Simulation summary

When a vanadium-on-Mo substitution in a sheet of Cu2 Mo1 Se4 (1 in 4) is calculated with HSE06 hybrid DFT, the theoretical widest gap near the Fermi level is 1.187 eV, the net spin moment of the cell is 1 μB and the largest spin moment on one atom is 0.129 μB.
We ran DFT (PBEsol) on As substituting for S in LiAgAl2S4 [I-4] (1 in 16) and found that its theoretical widest gap near the Fermi level is 1.732 eV and its theoretical gap between filled and empty levels is 0.164 eV.
We ran HSE06 hybrid DFT on Gaᵢ⁰ in Al3 As4 Ga3 Sb2 [Pmm2, orthorhombic] (24-atom cell) and found that its theoretical widest gap near the Fermi level is 0.800 eV and its theoretical gap between filled and empty levels is 0.000 eV.
We ran DFT-LDA on Ag_{Mo} in MoO₃-II (1 in 8) (remark: doubtful) and found that its theoretical widest gap near the Fermi level is 0.594 eV. Experimentally, undoped MoO3 (Pnma) has a band gap of 2.9 eV.
When Ag2ZnSiO4 [Pc] is calculated with DFT (PBEsol), the theoretical widest gap near the Fermi level is 0.567 eV and the theoretical gap between filled and empty levels is 0.567 eV.
We ran B1WC on ordered Ba₀.₅Sr₀.₅AgP [P-3m1, trigonal] and found that its theoretical widest gap near the Fermi level is 0.855 eV and its theoretical gap between filled and empty levels is 0.855 eV.
We ran HSE06 hybrid DFT on Pd_{Cd} in Cd1 Cu2 Ge1 Te4 [I-42m, tetragonal] (1 in 4) and found that its theoretical widest gap near the Fermi level is 0.214 eV and its theoretical gap between filled and empty levels is 0.000 eV.
We ran HSE06 hybrid DFT on Te_{Sb} (site 6 of 8) in ordered In₀.₂₅Ga₀.₃₇₅Al₀.₃₇₅Sb [P1, triclinic] (1 in 16) (remark: doubtful: the k-mesh, or the interpolation on it, may be too coarse) and found that its theoretical widest gap near the Fermi level is 0.658 eV.